Calculated properties

[B2GP-PLYP-D3(BJ)//ωB97X-D3(BJ)] gas-phase dissociative ionization e⁻ + IrCp(vtms) → Ir(vtms)⁺ (rearranged) + Cp + 2 e⁻, vtms: vinyltrimethylsilane (remark: not checked against measurements): thermochemical threshold energy at 0 K = 10.19 eV